polar orthorhombic (Pca21) ZrO2 with Ge on 3.12% of the cation sites and Ce on 3.12% of the cation sites, zero stress, one Zr30GeCeO64 special quasirandom structure (SQS); r2SCAN+rVV10; mean Z* of Ge: 4.46 e; mean Z* of Zr: 5.38 e; mean Z* of Ce: 5.52 e; mean Z* of O: -2.68 e